Formula  Symmetry  Method  Result
Ca4CmO(BO3)3  Cm, #8  r2SCAN  average volume of calcium atoms by Bader partitioning 11.9 Å^3; average QTAIM atomic volume of Cm 17.5 Å^3; average volume of boron atoms by Bader partitioning 1.6 Å^3; average volume of oxygen atoms by Bader partitioning 15.8 Å^3
CdPbO3  R-3, #148  r2SCAN  energy separation between the two highest valence bands 0.00 eV